DFT results

[PBE+D3(BJ)] VSnS3Se (P21/m), -0.75% uniaxial strain along [001]: calculated band gap E_g = 0.00 eV
[rSCAN] tetragonal WMoO6 (P4mm), -1.5% biaxial strain in the (001) plane: calculated minimum direct energy gap = 0.320 eV
[r²SCAN+rVV10] monoclinic Sn2GeSiO8 (P2): formation enthalpy = -2.14 eV per atom
[rigid-ion Morse (force field)] hexagonal Mg2ZnO3 (P-6m2), +1.2% uniaxial strain along [1-100]: strain-induced change in total energy = 0.284 meV per atom, σ (uniaxial, tension positive) = 0.710 GPa
[LDA] cubic perovskite TlCaF3: bulk modulus = 69 GPa
[PBEsol] CsPbIBr2 (P4/mmm): calculated band gap E_g = 1.31 eV
[GFN1-xTB (tight binding)] orthorhombic TiV2WN4 (Pmm2), -0.8% biaxial strain in the (001) plane: strain-induced change in total energy = 1.961 meV per atom, mean biaxial stress (tension positive) = -5.250 GPa
[PBEsol] monoclinic ScAlO3 (C2/m): shortest O–neighbor distance in the first coordination shell = 1.765 Å, maximum distance from O to its first-shell neighbors = 1.796 Å
[PBE] rhombohedral Hg4SeTe3 (R-3m): density = 9.423 g cm⁻³, ⟨d_NN⟩ = 3.008 Å, lattice parameter along the a axis = 4.275 Å, c lattice constant = 42.23 Å, Hg-site bond length averaged over the 6 nearest neighbours = 3.032 Å
[PBE] cubic Ni4TiSiO8 (F-43m): calculated band gap E_g = 0.91 eV
[PBE] In2GaAl3N6 (Cm), +0.75% biaxial strain in the (001) plane (remark: doubtful): directional harmonic mean hole mass ⟨1/m_h*⟩⁻¹ = 0.573 m_0
[r2SCAN] rhombohedral NaNbO3 (R3c): electron effective mass = 1.02 m_0